Simulation summary

- sodium gold carbide NaAuC2 in P4/mmm, (1 1 0) surface plane, 5.3 Å film: PBEsol EA 3.60 eV
- cesium potassium hydride Cs4KH5 in R-3m, (11-20) surface plane, 4.3 Å film: PBEsol EA 0.80 eV
- IrNiO4 in P2/c, (001) surface, 7.5 Å film: HSE06 (remark: doubtful) EA 5.97 eV
- WMo2SSe5 in Cm, isolated sheet, 2 layers: HSE06+D3 (remark: doubtful) EA 3.97 eV